Simulation summary

* As in place of Si at the interface of C49-TiSi2(131) on Si(111), 0.65×10¹⁴ per cm²: DFT (r2SCAN) (remark: the reference site may not be converged; an idealized interface; this method failed its lab check) solute segregation energy ΔE$_{seg}$ referenced to a bulk-like site in Si -1.08 eV, E$_{interface}$ − E$_{bulk}$(C49-TiSi$_{2}$) of the dopant -1.28 eV
* Y substituting for Ti at the Ti$_{5}$Si$_{3}$(10-11)/Si(001) interface, 1.69×10¹⁴ atoms/cm²: DFT (r2SCAN) (remark: the contact is strongly strained; an idealized interface; this method failed its lab check) segregation energy from bulk Ti$_{5}$Si$_{3}$ -1.35 eV
* SiO$_{2}$/Si(111) abrupt interface with Ge substituted for Si, 0.49×10¹⁴ atoms/cm²: DFT (r2SCAN) (remark: an idealized interface; this method failed its lab check) solute segregation energy ΔE$_{seg}$ referenced to a bulk-like site in Si -0.09 eV, electron potential energy step due to the dopant, SiO$_{2}$ side minus Si side -0.01 eV
* Mg substituting for In at the Au(001)/InP(001) interface, 1.43×10¹⁴ atoms/cm²: DFT (r2SCAN) (remark: the reference site may not be converged; a lone dopant may differ; an idealized interface; this method failed its lab check on Si and Ge) segregation energy from bulk InP -0.75 eV
* C49-TiSi$_{2}$(021)/Si(110):Sc_Ti, interface site, 1.19×10¹⁴ atoms/cm²: DFT (r2SCAN) (remark: the contact is strongly strained; an idealized interface; this method failed its lab check) E$_{interface}$ − E$_{bulk}$(C49-TiSi$_{2}$) of the dopant -0.82 eV
* N substituting for Si at the C54-TiSi$_{2}$(010)/Si(001) interface, 1.35×10¹⁴ atoms/cm²: DFT (r2SCAN) (remark: another sort of site lies lower; a nearly equal site gives another shift; the contact is strongly strained; an idealized interface; this method failed its lab check) solute segregation energy ΔE$_{seg}$ referenced to a bulk-like site in Si -2.18 eV, interface segregation energy relative to bulk C54-TiSi$_{2}$ -2.51 eV, E$_{bulk}$(C54-TiSi$_{2}$) − E$_{bulk}$(Si) of the dopant 0.33 eV
* interstitial hydrogen segregated at the NiSi(010)/Si(001) interface, 1.69×10¹⁴ atoms/cm²: DFT (r2SCAN) (remark: another sort of site lies lower; an idealized interface; this method failed its lab check) solute segregation energy ΔE$_{seg}$ referenced to a bulk-like site in Si -1.26 eV, segregation energy from bulk NiSi -0.61 eV, ΔE for impurity transfer (bulk Si → bulk NiSi) -0.65 eV, change in the conduction-band Schottky barrier with dopant segregation (doped − undoped) -0.12 eV
* Y in place of Ti at the interface of TiSi(001) on Si(111), 1.95×10¹⁴ per cm²: hybrid DFT (HSE06) (remark: the contact is strongly strained; an idealized interface; the same calculation in r2SCAN failed its lab check) segregation energy from bulk TiSi -0.75 eV
* PtSi(001)/Si(001) interface with interstitial H, 0.84×10¹⁴ atoms/cm²: hybrid DFT (HSE06) (remark: another sort of site lies lower; an idealized interface; the same calculation in r2SCAN failed its lab check) solute segregation energy ΔE$_{seg}$ referenced to a bulk-like site in Si -1.53 eV, segregation energy from bulk PtSi -1.49 eV, ΔE for impurity transfer (bulk Si → bulk PtSi) -0.04 eV, change in the conduction-band Schottky barrier with dopant segregation (doped − undoped) -0.06 eV
* interstitial Li at the Si$_{0.5}$Ge$_{0.5}$/Si(111) interface, 1.95×10¹⁴ atoms/cm²: DFT (r2SCAN) (remark: the alloy is an ordered stand-in) solute segregation energy ΔE$_{seg}$ referenced to a bulk-like site in Si -0.03 eV, segregation energy from bulk Si$_{0.5}$Ge$_{0.5}$ 0.01 eV, ΔE for impurity transfer (bulk Si → bulk Si$_{0.5}$Ge$_{0.5}$) -0.03 eV
* H interstitial at the C49-TiSi$_{2}$(010)/Si(001) interface, 1.69×10¹⁴ atoms/cm²: DFT (r2SCAN) (remark: another sort of site lies lower; the contact is strongly strained; an idealized interface; this method failed its lab check) solute segregation energy ΔE$_{seg}$ referenced to a bulk-like site in Si -1.54 eV, E$_{interface}$ − E$_{bulk}$(C49-TiSi$_{2}$) of the dopant -0.93 eV, energy change on moving the impurity from the interior of Si to the interior of C49-TiSi$_{2}$ -0.61 eV
* interfacial Sn occupying Ge or Si lattice sites in the SiO$_{2}$/Si$_{0.75}$Ge$_{0.25}$(001) heterostructure, 1.66×10¹⁴ atoms/cm²: hybrid DFT (HSE06) (remark: an idealized interface; this method failed its lab check) segregation energy from bulk Si$_{0.75}$Ge$_{0.25}$ -0.11 eV, ΔV$_{dopant}$ (electron energy, SiO$_{2}$ − Si$_{0.75}$Ge$_{0.25}$) -0.01 eV
* Si→N substitution at the NiSi$_{2}$/Si(111) interface (type B), 1.95×10¹⁴ atoms/cm²: DFT (r2SCAN) (remark: another sort of site lies lower; an idealized interface; this method failed its lab check) solute segregation energy ΔE$_{seg}$ referenced to a bulk-like site in Si -0.16 eV, segregation energy from bulk NiSi$_{2}$ -0.83 eV, ΔE for impurity transfer (bulk Si → bulk NiSi$_{2}$) 0.67 eV, change in the conduction-band Schottky barrier with dopant segregation (doped − undoped) -0.03 eV
* interstitial oxygen segregated at the Y$_{3}$Si$_{5}$(0001)/Si(111) interface, 0.65×10¹⁴ atoms/cm²: DFT (r2SCAN) (remark: another sort of site lies lower; an idealized interface; this method failed its lab check) solute segregation energy ΔE$_{seg}$ referenced to a bulk-like site in Si -1.66 eV, segregation energy from bulk Y$_{3}$Si$_{5}$ -1.10 eV, change in the conduction-band Schottky barrier with dopant segregation (doped − undoped) 0.03 eV
* Ge(001)/NiGe(001) heterointerface with P atoms occupying Ge sites, 1.03×10¹⁴ atoms/cm²: DFT (r2SCAN) (remark: the contact is strongly strained; the reference site may not be converged; an idealized interface; this method failed its lab check) solute segregation energy ΔE$_{seg}$ referenced to a bulk-like site in Ge -1.11 eV, segregation energy from bulk NiGe -0.26 eV, ΔE for impurity transfer (bulk Ge → bulk NiGe) -0.85 eV
* Se_As at the AlAs/GaAs(001) interface, 1.56×10¹⁴ atoms/cm²: DFT (r2SCAN) segregation energy from bulk GaAs -0.07 eV, segregation energy from bulk AlAs 0.04 eV, site-energy difference ΔE (AlAs interior − GaAs interior) -0.11 eV
* P_Si at the Mo(110)/4H-SiC(0001) interface, 1.22×10¹⁴ atoms/cm²: hybrid DFT (HSE06) (remark: the reference site may not be converged; a lone dopant may differ; an idealized interface; the same calculation in r2SCAN failed its lab check on Si and Ge) ΔE$_{seg}$ from 4H-SiC -1.93 eV
* Si→Ge substitution at the CoSi$_{2}$/Si(111) interface (type B), 1.95×10¹⁴ atoms/cm²: DFT (r2SCAN) (remark: the contact is strongly strained; an idealized interface; this method failed its lab check) solute segregation energy ΔE$_{seg}$ referenced to a bulk-like site in Si -0.05 eV, segregation energy from bulk CoSi$_{2}$ -0.69 eV, ΔE for impurity transfer (bulk Si → bulk CoSi$_{2}$) 0.64 eV
* In in place of Si at the interface of SiO2 on Si(111), abrupt model, 1.95×10¹⁴ per cm²: hybrid DFT (HSE06) (remark: an idealized interface; this method failed its lab check) solute segregation energy ΔE$_{seg}$ referenced to a bulk-like site in Si -0.41 eV
* As substituting for Ge at the interface between GeO$_{2}$ and the Ge(111) substrate, 1.79×10¹⁴ atoms/cm²: DFT (r2SCAN) (remark: a nearly equal site gives another shift; an idealized interface; this method failed its lab check) solute segregation energy ΔE$_{seg}$ referenced to a bulk-like site in Ge -0.11 eV
* Si→Ga substitution at the NiSi$_{2}$/Si(111) interface (type A), 1.95×10¹⁴ atoms/cm²: hybrid DFT (HSE06) (remark: an idealized interface; the same calculation in r2SCAN failed its lab check) solute segregation energy ΔE$_{seg}$ referenced to a bulk-like site in Si -0.92 eV, segregation energy from bulk NiSi$_{2}$ 0.50 eV, ΔE for impurity transfer (bulk Si → bulk NiSi$_{2}$) -1.42 eV, change in the conduction-band Schottky barrier with dopant segregation (doped − undoped) 0.10 eV
* Se in place of Si at the interface of TiSi(101) on Si(001), 1.69×10¹⁴ per cm²: hybrid DFT (HSE06) (remark: a nearly equal site gives another shift; an idealized interface; the same calculation in r2SCAN failed its lab check) solute segregation energy ΔE$_{seg}$ referenced to a bulk-like site in Si -1.59 eV, segregation energy from bulk TiSi -0.70 eV, ΔE for impurity transfer (bulk Si → bulk TiSi) -0.89 eV, change in the conduction-band Schottky barrier with dopant segregation (doped − undoped) -0.01 eV
* B in place of Si at the interface of SiO2 on Si(001), rough model, 0.42×10¹⁴ per cm²: DFT (r2SCAN) (remark: a nearly equal site gives another shift; an idealized interface; this method failed its lab check) solute segregation energy ΔE$_{seg}$ referenced to a bulk-like site in Si -0.07 eV
* CoSi$_{2}$(110)/Si(110) interface with interstitial O, 1.59×10¹⁴ atoms/cm²: hybrid DFT (HSE06) (remark: the contact is strongly strained; this method puts another site lower; an idealized interface; the same calculation in r2SCAN failed its lab check) solute segregation energy ΔE$_{seg}$ referenced to a bulk-like site in Si -0.06 eV, segregation energy from bulk CoSi$_{2}$ -1.32 eV, ΔE for impurity transfer (bulk Si → bulk CoSi$_{2}$) 1.26 eV
* interstitial H at the GeO$_{2}$/Ge(001) interface, 1.55×10¹⁴ atoms/cm²: DFT (r2SCAN) (remark: a nearly equal site gives another shift; an idealized interface; this method failed its lab check) solute segregation energy ΔE$_{seg}$ referenced to a bulk-like site in Ge -0.95 eV, electron potential energy step due to the dopant, GeO$_{2}$ side minus Ge side -0.84 eV
* Ge(001)/NiGe(001) heterointerface with Al atoms occupying Ge sites, 1.03×10¹⁴ atoms/cm²: hybrid DFT (HSE06) (remark: the contact is strongly strained; this method puts another site lower; an idealized interface; the same calculation in r2SCAN failed its lab check) solute segregation energy ΔE$_{seg}$ referenced to a bulk-like site in Ge -0.93 eV, segregation energy from bulk NiGe -0.03 eV, ΔE for impurity transfer (bulk Ge → bulk NiGe) -0.90 eV
* Cl_i at the SiO$_{2}$/Si(110) interface (graded interface model), 0.8×10¹⁴ atoms/cm²: DFT (r2SCAN) (remark: an idealized interface; this method failed its lab check) solute segregation energy ΔE$_{seg}$ referenced to a bulk-like site in Si -3.12 eV, electron potential energy step due to the dopant, SiO$_{2}$ side minus Si side 0.13 eV
* Al in place of Si at the interface of C54-TiSi2(111) on Si(001), 0.56×10¹⁴ per cm²: DFT (r2SCAN) (remark: the reference site may not be converged; an idealized interface; this method failed its lab check) solute segregation energy ΔE$_{seg}$ referenced to a bulk-like site in Si -1.27 eV, interface segregation energy relative to bulk C54-TiSi$_{2}$ -0.69 eV
* Pd in place of Ti at the interface of TiSi(111) on Si(001), 0.56×10¹⁴ per cm²: DFT (r2SCAN) (remark: another sort of site lies lower; an idealized interface; this method failed its lab check) segregation energy from bulk TiSi -0.95 eV, change in the conduction-band Schottky barrier with dopant segregation (doped − undoped) 0.03 eV
* Zn substituting for Ga at the Pt(001)/GaAs(001) interface, 1.56×10¹⁴ atoms/cm²: DFT (r2SCAN) (remark: the reference site may not be converged; an idealized interface; this method failed its lab check on Si and Ge) segregation energy from bulk GaAs -0.46 eV
* NiSi(100)/Si(111) contact with As dopant atoms on interfacial Si sites, 0.65×10¹⁴ atoms/cm²: DFT (r2SCAN) (remark: a nearly equal site gives another shift; the contact is strongly strained; the reference site may not be converged; an idealized interface; this method failed its lab check) solute segregation energy ΔE$_{seg}$ referenced to a bulk-like site in Si -0.46 eV, segregation energy from bulk NiSi -0.62 eV
* Si_Al, Si_Ga or Si_In at the In$_{0.5}$Al$_{0.5}$P/In$_{0.5}$Ga$_{0.5}$P(001) interface, 1.55×10¹⁴ atoms/cm²: hybrid DFT (HSE06) segregation energy from bulk In$_{0.5}$Ga$_{0.5}$P 0.01 eV, segregation energy from bulk In$_{0.5}$Al$_{0.5}$P -0.15 eV, site-energy difference ΔE (In$_{0.5}$Al$_{0.5}$P interior − In$_{0.5}$Ga$_{0.5}$P interior) 0.16 eV